Formula & Symmetry & System & Theory & Result \\
\hline
B2 PdAl & Pm-3m & - & HSE06 & density of states within about 0.4 eV of the Fermi energy 0.259 states/eV per atom \\
Ta4CoNi & Cmmm & 2 + 2 superlattice & PBEsol & density of states within about 0.4 eV of the Fermi energy 0.914 states/eV per atom \\
YLuTa$_2$N$_4$ & P$\bar{3}$m1 & 3 + 3 superlattice & PBEsol & density of states within about 0.4 eV of the Fermi energy 0.047 states/eV per atom \\
HfTiCr$_4$ & Pmma & 2 + 2 superlattice & HSE06 & density of states within about 0.4 eV of the Fermi energy 0.432 states/eV per atom; G$_H$ 72.62 GPa; Young's modulus E in the Hill approximation 196.2 GPa; ν$_H$ 0.351; longitudinal acoustic velocity (polycrystalline average) 6.013 km s⁻¹; v$_t$ (polycrystal) 2.879 km s⁻¹ \\